DFT results

[r2SCAN] β-Si3N4, O-C pair (ON–CN), charge 0, on the N site with 3 Si at 1.73 to 1.74 Å and the N site with 3 Si at 1.73 Å, atom: C with 3 Si at 1.71 to 1.76 Å, part of the defect: Bader charge of C (ground state) = -2.75 e
[r²SCAN+rVV10] 5-atom Mo cluster on the bare TiC(100) surface, most stable isomer not lying flat on the surface: shortest Mo-Mo distance within the cluster = 2.49 Å, shortest distance to a surface C atom = 1.99 Å, net Bader charge on the cluster = 1.02 e, net Hirshfeld spin moment on the cluster = 0.0 μB, adhesion energy against the free cluster frozen in this shape (positive if bound) = 12.05 eV
[r²SCAN+rVV10] amorphous SiO2 with 4.1 OH per nm², full inhibitor layer of pinacolborane (bound by HBpin + H* → BC6H12O2* + H2), 1.45 nm² cell, 2.8 molecules per nm² (remark: one patch of a glass that a learned potential made; sensitive to the site; the slab has a lower form; this layer may not form): highest occupied level of the slab (relative to vacuum) = -6.10 eV, lowest unoccupied level of the slab (relative to vacuum) = -0.69 eV
[HSE06] a-In-Ga-Zn-O (In:Ga:Zn = 3:2:1) containing an O_i defect, at a site where it rests at charge 0 as a peroxide ion, with O bonded to In at 2.14 Å, In at 2.14 Å, and O bonded to Zn at 1.96 Å, In at 2.24 Å, Zn at 2.30 Å (remark: a learned potential made the glass; not checked against measurements, and a related check on crystals missed; one site in one model): transition level above valence band (0/-2) = 1.36 eV
[r²SCAN-D4//ωB97X-D3(BJ)] reaction TaCl5(g) + e⁻ → TaCl4⁺(g) + Cl⁻(g) + e⁻ (remark: not checked against measurements): thermochemical threshold energy at 0 K = 7.22 eV
[HSE06 (relaxed in HSE06)] self-trapped holes (a peroxide at charge +2) in amorphous InGaZnO4 of low density (5.53 g/cm³), on atoms within a few Å of an O site at the top of the valence band, originally bonded to Ga at 2.00 Å, Zn at 2.06 Å, In at 2.08 Å, In at 2.16 Å (remark: a learned potential made the glass; not checked against measurements, and a related check on crystals missed; one site in one model; includes a lasting rearrangement of the glass; a lower form of another sort isn't counted): transition level below conduction band (+2/+1) = 1.80 eV, transition level below conduction band (+1/0) = 2.02 eV, transition level above valence band (+2/+1) = 0.85 eV, transition level above valence band (+1/0) = 0.63 eV
[HSE06-D3(BJ)//r²SCAN+rVV10] H-covered Si(110), reaction PH3(g) + H* → PH2* + H2(g) (exchange with a surface group; the two bonds swap partners) at a surface Si atom, 1.25 nm² cell (remark: not checked against measurements): adsorption energy before reaction (negative if bound) = -0.20 eV, reaction energy (from the separated reactants to the separated products) = -0.26 eV, reaction energy (from the separated reactants to the adsorbed products, before desorption) = -0.31 eV, desorption energy of the gaseous product = 0.05 eV
[r²SCAN+rVV10] clean copper (111) surface, tricarbonyl(trimethylenemethane)ruthenium adsorbed on a full inhibitor layer of 1-octanethiol (bound by OctSH → C8H17S* + ½ H2; 6.1 per nm²), less one molecule per cell,, 1.48 nm² supercell (remark: not checked against measurements): molecular adsorption energy (negative if bound) = -0.58 eV
[optB88-vdW//rev-vdW-DF2] the reaction Mo(N(CH3)2)4* → Mo(CH3NCH2)(N(CH3)2)3* + H* on Mo(110) precovered with 14.3 Si per nm², 1.75 nm² cell (remark: the same calculation in rev-vdW-DF2 missed its lab check on clean surfaces' barriers; an adsorbed state may be short-lived; the surface itself rearranges): reverse activation barrier from the separately adsorbed products = 2.12 eV
[rev-vdW-DF2] MoO2(HBr)(NH2)(ads) on β-Mo2N(001) (Mo/N-term.) (remark: some starts fell apart, so it may be short-lived): shortest bond from adsorbate Mo to surface Mo = 2.71 Å, shortest bond from adsorbate N to surface Mo = 2.16 Å, shortest bond from adsorbate O to surface Mo = 2.00 Å, Mo-Br bond length within the adsorbate = 2.80 Å, Br-H bond length within the adsorbate = 1.51 Å, Mo-N bond length within the adsorbate = 2.17 Å
[HSE06 on r²SCAN+rVV10 geometries] niobium-doped 2H-MoSe2 (P63/mmc) at a doping concentration of 2.0×10²¹ cm⁻³ (12.5% of Mo sites), layered crystal in bulk form, neutral dopant superlattice, r2SCAN+rVV10 cell parameters of the undoped host, SOC excluded (remark: not checked against measurements; the sampled k-points may miss some valleys): Fermi level below the valence band edge (undoped host with as many holes in jellium) = 0.482 eV
[r²SCAN+rVV10] AlN(10-10), with one F on each top Al and one H on each top N, after replacing 6.5 N per nm² by 3 F each, 0.93 nm² surface cell (remark: a rebuilt layer, which a real surface needn't reach): mean Bader charge (added F bonded to 2 Al) = -0.91 e, mean F-Al bond length (added F bonded to 2 Al) = 1.830 Å
[r2SCAN] Rh [Fm-3m], in biaxial tension in (100), equal strains in the plane, free along its normal (remark: run without spin, though a magnetic state lies lower at the highest stress): lowest phonon frequency (over a small supercell's wavevectors without the translations, negative if imaginary, at 4% biaxial strain) = 2.47 THz, lowest phonon frequency (over a small supercell's wavevectors without the translations, negative if imaginary, at 6% biaxial strain) = 1.51 THz
[r²SCAN+rVV10] amorphous Al2O3 with 7.2 OH groups/nm², Cl atom (no bond to the surface; accepting 4 H bonds from O) of reacted SiMe2Cl2 (split into C2H6ClSi (on O) and Cl (with no bond to the surface)), at a coverage of 0.90/nm² (remark: one small patch, and a learned potential made the glass; the surface is metastable, as it has a lower form; other products may be lower): shortest hydrogen-bond length from H to its acceptor (accepted from O) = 1.97 Å, height above the adsorbate-free surface's top heavy atom = -0.3 Å
[HSE06-D3(BJ)//r²SCAN+rVV10] OH-covered bixbyite Y2O3(111), bridging OH site density 3.1 per nm², reaction O-H* + SiMe3(NMe2) → O-SiMe3* + HNMe2 (first ligand exchange), 1.94 nm² surface cell (remark: not checked against measurements): adsorption energy before reaction (negative if bound) = -1.01 eV, reaction energy (from the separated reactants to the separated products) = -1.29 eV, reaction energy (from the separated reactants to the adsorbed products, before desorption) = -2.33 eV, desorption energy of the gaseous product = 1.04 eV
[r2SCAN] amorphous In-Ga-Zn-O (In:Ga:Zn = 2:1:2), O atom (bonded to 2 In and 2 Zn; 2.90 Å from the defect) at interstitial H (charge -1; as H on metal; nearest metals Zn at 1.6 Å, Ga at 1.8 Å, In at 3.0 Å, Zn at 3.5 Å and In at 3.5 Å) (remark: such values missed their lab check; a learned potential made the glass; usually not the lowest form at this charge; includes a lasting rearrangement of the glass): quadrupole coupling C_Q of ¹⁷O = -1.85 MHz, field-gradient asymmetry η = 0.50
[r2SCAN] O vacancy in the vicinity of the a-InGaZnO4/a-SiO2 interface (model no. 2), distance to interface 2 = 3.4 Å, in a-InGaZnO4, nearest neighbors 1 × Ga, 1 × In, 1 × Zn (remark: one site in one model; the glass itself may hold the carrier; includes a wider rearrangement of the stack; a lower structure may be missing; the same calculation in HSE06 missed its lab check): transition level above valence band of amorphous InGaZnO4 (+2/0) = 1.36 eV
[r2SCAN] polar orthorhombic (Pca21) HfO2 with Ba on 3.12% of the cation sites and compensating vacancies on 1.56% of the O sites, (001) film at -2% biaxial strain, one quasi-random Hf31BaO63 cell, uniform polarization reversal with oxygen crossing the cation planes, through Pbcm (remark: not checked against measurements): switching barrier = 147.4 meV per formula unit, energy of the reversed state relative to the start, with the dopants left in place = -0.1 meV per formula unit, spontaneous polarization (half the charge switched along c) = 64.3 μC/cm²
[r²SCAN ΔSCF on HSE06 geometries] HfO2 on GaAs(110), Hf atom (bonded to 7 O at 2.01 to 2.24 Å; 3.0 Å into the amorphous HfO2 from the interface) in a stack (remark: atoms' shifts narrowly missed their lab check; one small model of the interface; the frozen core made Hf's shifts 21% too large in test molecules): core-level Hf 4f binding-energy shift (relative to the mean line inside the amorphous HfO2) = -0.15 eV
[HSE06-D3(BJ)//r²SCAN+rVV10] amorphous HfO2 with 6.7 OH/nm², reaction O-H* + SiMe3(NEt2) → O-SiMe3* + HNEt2 (SiMe3(NEt2) = (diethylamino)trimethylsilane), 1.19 nm² supercell (remark: not checked against measurements; one patch of a glass that a learned potential made): reaction energy (from the separated reactants to the adsorbed products) = -1.55 eV, reaction energy (from the separated reactants to the separated products) = -0.84 eV, reaction energy (from the separated reactants to the separated products, with the surface annealed) = -0.93 eV, desorption energy of the gaseous product = 0.71 eV
[RPBE//rev-vdW-DF2] the reaction 1/2 [RuCl4]2(g) + 2 [AlH(CH3)2]2(g) → Ru(s) + 4 Al(CH3)2Cl(g) + 2 H2(g) (remark: this method missed its lab check, putting depositions too far uphill): electronic reaction energy = -5.14 eV, reaction free energy with each gas at 1 bar (200 °C) = -7.83 eV, reaction free energy with each gas at 1 bar (300 °C) = -8.35 eV, reaction free energy with each gas at 1 bar (400 °C) = -8.87 eV
[LAK on r²SCAN geometries] amorphous In-Ga-Zn-O (In:Ga:Zn = 2:1:3), O atom (bonded to 3 In and 1 Zn; 3.16 Å from the defect) at an O vacancy (charge +2; the missing O was bonded to 1 In and 2 Zn; nearest metals Zn at 2.2 Å, Zn at 2.3 Å, In at 2.4 Å, Zn at 3.1 Å and In at 3.1 Å) (remark: such values missed their lab check; a learned potential made the glass): quadrupole coupling C_Q of ¹⁷O = 4.48 MHz
[harmonic transition-state theory on r²SCAN+rVV10//rev-vdW-DF2] elementary step Ni(acac)2* + H* → Ni(acac)* + acacH* over Ni(111), Hacac: acetylacetone (enol), acac: acetylacetonate (remark: the same calculation in rev-vdW-DF2 missed its lab check on barriers; its magnetic state may differ from rev-vdW-DF2's; close to its periodic image, so may depend on the cell's size; the saddle is only one stage's, and another may be higher; DFT didn't follow the whole path): log10 of the forward rate constant in s⁻¹ (200 °C, per site at unit coverages) = -0.3, log10 of the forward rate constant in s⁻¹ (300 °C, per site at unit coverages) = 2.3, log10 of the forward rate constant in s⁻¹ (400 °C, per site at unit coverages) = 4.2
[r²SCAN+rVV10] bromine-modified In2O3(111) (bixbyite, bare starting surface, 0.6 substitutions/nm², each replacing one O with 2 Br), 1.78 nm² surface cell (remark: from a provisional projection): mean ICOHP of the intact back bonds to O before the modification (surface In bonded to 1 Br of the added atoms) = -3.55 eV, mean ICOHP of the intact back bonds to O after the modification (surface In bonded to 1 Br of the added atoms) = -3.66 eV